Computed values

hybrid DFT (HSE06) gives BrCrMgP (Pmm2) a maximum spin magnetic moment on a single atom of 3.843 μ_B.
vdW-DF-cx predicts that As<sub>2</sub>CuGaLi<sub>2</sub> (R3m) (P = 10 GPa) has an atomic volume of 15.3 A^3/atom.